Simulation summary

We ran r²SCAN+rVV10 on single-layer Ga2Se3 with an α-In2Se3-type structure (-4% biaxial strain, uniform P flip at fixed in-plane lattice, start fourfold metal below, sixfold above, reaction coordinate s = path length over all atoms) (remark: not checked against measurements) and found that its ΔE at s = 0.3 Å is 6.1 meV per 5-atom cell, its ΔE at s = 0.61 Å is 22.0 meV per 5-atom cell, its ΔE at s = 0.92 Å is 48.5 meV per 5-atom cell, its ΔE at s = 1.22 Å is 76.9 meV per 5-atom cell, its ΔE at s = 1.52 Å is 98.0 meV per 5-atom cell and its ΔE at s = 1.8 Å is 100.1 meV per 5-atom cell.